Calculated properties

MoNi5Cu2 intermetallic [I4/mmm], spin-orbit: if heavy; linear response in r2SCAN; r2SCAN electron-phonon coupling constant λ including any spin-orbit correction: 0.32